First-principles data

Task: estimate the DFT (PBE) result for NaBiHf2O6 (P4mm) (remark: doubtful).
Answer: hole effective mass (harmonic mean over directions) 1.914 m_0